DFT results

| Compound | Symmetry | Theory | Refractive index at long wavelengths | Electronic permittivity | Refractive index at 589 nm | Birefringence at long wavelengths | Birefringence at 589 nm | Onset of direct absorption at 1 per μm [eV] |
|---|---|---|---|---|---|---|---|---|
| Ca3SnSe4 | Cmmm | r2SCAN+rVV10 shifted to the HSE06 gap | 2.63 | 6.91 | 2.88 | 0.019 | 0.049 | 2.52 |